Calculated properties

* Ta$_{3}$N$_{5}$ (tantalum(V) nitride) [#63]: DFT-r2SCAN Ta–N nearest-neighbor distance 1.95 Å
* NiPt$_{5}$ intermetallic [#65]: DFT-r2SCAN Ni–Pt nearest-neighbor distance 2.69 Å, NN Pt–Pt separation 2.70 Å